Simulation summary

At the DD-r2SCAN level, the Cu-La pair (Cu_i–La_Hf) in monoclinic HfO2 (net spin moment: 0 μB for charge +2, 1 μB for charge +1, metastable defect configuration for charge +1) (remark: the host also self-traps holes; such values missed their lab check) shows a vertical emission energy if radiative (hole capture at charge +1) of 0.23 eV and a vertical photoionization energy (hole release from charge +2) of 2.44 eV.

At the DD-r2SCAN level, the Si-Bi pair (Si_i–Bi_Si) in diamond cubic Si in Fd-3m (spin magnetic moments of 0 and 1 μB in charge states +3 and +2, respectively) (remark: one charge is never the lowest (negative U); the pair isn't bound at some charges; such values missed their lab check) shows a vertical emission energy if radiative (electron capture at charge +3) of 0.71 eV and a vertical photoionization energy (hole release from charge +3) of 0.44 eV.

According to DD-r2SCAN, the vacancy-Mg pair (V_O–Mg_Si) in alpha-quartz SiO2 in P3_221 (net spin moment: 0 μB for charge +2, 1 μB for charge +1, metastable defect configuration for charge +1) (remark: it has rearranged away from the named sites; a lower electronic state was found; an unsure charge correction; such values missed their lab check) has a vertical emission energy if radiative (electron capture at charge +2) of 1.94 eV and a vertical photoionization energy (hole release from charge +2) of 8.64 eV.

According to HISS, the H-Zn pair (H_i–Zn_Ga) in β-Ga2O3 in C2/m (on Ga bonded to 4 O at 1.84 Å on average, magnetization 1 μB per cell at charge +1 and 0 μB per cell at charge 0) (remark: such values missed their lab check) has a vertical emission energy if radiative (electron capture at charge +1) of 2.67 eV.

At the HISS level, the vacancy-C pair (V_O–C_Al) in α-Al2O3 (spin magnetic moments of 1 and 2 μB in charge states 0 and -1, respectively) (remark: it has rearranged away from the named sites; one charge is never the lowest (negative U); the same atoms are lower as another defect; such values missed their lab check) shows a vertical emission energy if radiative (electron capture at charge 0) of 0.28 eV, a vertical photoionization energy (electron release from charge -1) of 6.62 eV, a vertical emission energy if radiative (hole capture at charge -1) of 2.82 eV and a vertical photoionization energy (hole release from charge 0) of 9.17 eV.

At the DD-r2SCAN level, the Ti-P pair (Ti_Si–P_C) in 4H-SiC (on the quasi-cubic site of C and the quasi-cubic site of Si, net spin 0 μB at charge +1 and 1 μB at charge 0) (remark: such values missed their lab check) shows a vertical emission energy if radiative (electron capture at charge +1) of 0.65 eV, a vertical photoionization energy (electron release from charge 0) of 1.41 eV, a vertical emission energy if radiative (hole capture at charge 0) of 2.09 eV and a vertical photoionization energy (hole release from charge +1) of 2.85 eV.

According to DD-r2SCAN, the vacancy-Mn pair (V_N–Mn_Ga) in wurtzite GaN in P6_3mc (spin magnetic moments of 3 and 4 μB in charge states +2 and +1, respectively) (remark: such values missed their lab check) has a vertical emission energy if radiative (electron capture at charge +2) of 2.16 eV, a vertical photoionization energy (electron release from charge +1) of 3.54 eV, a vertical emission energy if radiative (hole capture at charge +1) of 0.15 eV and a vertical photoionization energy (hole release from charge +2) of 1.53 eV.

According to HSE06, Bi incorporated on the Ti sublattice in anatase TiO2 in I4_1/amd (spin magnetic moments of 1 and 0 μB in charge states 0 and -1, respectively) (remark: one charge is never the lowest (negative U); the host also self-traps holes; such energies were too low in their lab check) has a vertical emission energy if radiative (hole capture at charge -1) of 1.44 eV and a vertical photoionization energy (hole release from charge 0) of 3.27 eV.

According to r²SCAN, Sc incorporated on the Hf sublattice in HfZrO4 in Pc (spin magnetic moments of 2 and 1 μB in charge states +1 and 0, respectively) (remark: the same atoms are lower as another defect; one charge would lose its carrier to a band; such energies were too low in their lab check) has a vertical emission energy if radiative (electron capture at charge +1) of 3.73 eV.

According to HSE06, B on Si's site next to a vacancy of N in beta-Si3N4 in P63/m (on the N site with 3 Si neighbours at a mean 1.73 Å, net spin 0 μB at charge 0 and 1 μB at charge -1) (remark: one charge is never the lowest (negative U); such energies were too low in their lab check) has a vertical emission energy if radiative (electron capture at charge 0) of 0.16 eV, a vertical photoionization energy (electron release from charge -1) of 1.81 eV, a vertical emission energy if radiative (hole capture at charge -1) of 3.96 eV and a vertical photoionization energy (hole release from charge 0) of 5.61 eV.

At the DD-r2SCAN level, As incorporated on the Zr sublattice in monoclinic ZrO2 (spin magnetic moments of 0 and 1 μB in charge states +1 and 0, respectively) (remark: one charge is never the lowest (negative U); such values missed their lab check) shows a vertical emission energy if radiative (electron capture at charge +1) of 0.60 eV and a vertical photoionization energy (electron release from charge 0) of 4.97 eV.